Calculated properties

rev-vdW-DF2 run on CH2N on the (001) face of Al/Cu-terminated η2-CuAl in the b < c < a setting finished: net Bader charge on the adsorbate = -0.93 e, work function change on adsorption (one adsorbate per 1.23 nm²) = -0.37 eV, highest harmonic wavenumber of the adsorbate = 3007 cm-1
rev-vdW-DF2 run on Pt(CH3)(cod) adsorbed on Pt(111), cod: 1,5-cyclooctadiene finished: net Bader charge on the adsorbate = 0.49 e, work function change on adsorption (one adsorbate per 1.69 nm²) = -1.22 eV, highest harmonic wavenumber of the adsorbate = 3059 cm-1
rev-vdW-DF2 run on NH2 on Ir(211) with 14.6 preadsorbed F atoms per nm², 1.09 nm² surface supercell (remark: the layer rearranges into a higher form than its reference, and a lower one may exist; the layer has a lower arrangement that the search missed) finished: net Bader charge on the adsorbate = -0.01 e, work function change on adsorption = -0.74 eV, highest harmonic wavenumber of the adsorbate = 3378 cm-1
rev-vdW-DF2 run on Ru(acac)3 adsorbed on Ru(10-15) precovered with 5.9 Al per nm², 1.69 nm² cell, acac: acetylacetonate finished: net Bader charge on the adsorbate = -1.54 e, work function change on adsorption = -0.90 eV, highest harmonic wavenumber of the adsorbate = 3114 cm-1
rev-vdW-DF2 run on CH2CHCH2-precovered (2.9 nm⁻²) Al/Ir-terminated IrAl(110) with AlH3(N(CH3)3) adsorbed, 1.02 nm² surface supercell (remark: a bond is so stretched that an adsorbate may be little more than its pieces) finished: net Bader charge on the adsorbate = 0.82 e, work function change on adsorption = -1.39 eV, highest harmonic wavenumber of the adsorbate = 3055 cm-1
rev-vdW-DF2 run on Mo(acac)3 adsorbed on Al-precovered Mo(110) (14.3 Al/nm²), 1.75 nm² cell, acac: acetylacetonate finished: net Bader charge on the adsorbate = 0.10 e, work function change on adsorption = -1.05 eV, highest harmonic wavenumber of the adsorbate = 3114 cm-1
rev-vdW-DF2 run on SiClCH3 adsorbed on the (131) surface of C54-phase TiSi2 with mixed Si/Ti termination (lattice parameters a < b < c) finished: net Bader charge on the adsorbate = -0.45 e, work function change on adsorption (one adsorbate per 1.11 nm²) = -0.17 eV, highest harmonic wavenumber of the adsorbate = 3034 cm-1